DFT results

| Compound | Symmetry | Theory | Result |
|---|---|---|---|
| Ti3ZrO8 | Amm2 | PBEsol | mean atomic volume 10.8 A^3/atom |
| monoclinic SnSi<sub>5</sub>C<sub>3</sub>Ge<sub>3</sub> | Cm | r²SCAN | formation enthalpy 0.32 eV atom⁻¹ |